Simulation summary

We ran PBEsol on orthorhombic YCu2 in Imma and found that its formation energy from the elements is -0.25 eV atom⁻¹. When Mo2SeTe3 in Pm is calculated with LDA (remark: doubtful: it includes the strain energy of another functional's geometry), the formation energy from the elements is -0.30 eV atom⁻¹.